Crystal  Case  Method  Calculated energy band gap (at the transition state) [eV]
polar o-phase ZrO<sub>2</sub> (Pca2_1) doped with Sr on 3.12% of cation sites, with 1.56% of the O sites vacant for charge compensation and a further 3.12% vacant uncompensated  stress-free, one quasi-random Zr31SrO61 cell, uniform polarization reversal with oxygen crossing the cation planes, through Pbcm  HSE06 on r2SCAN+rVV10 geometries  1.82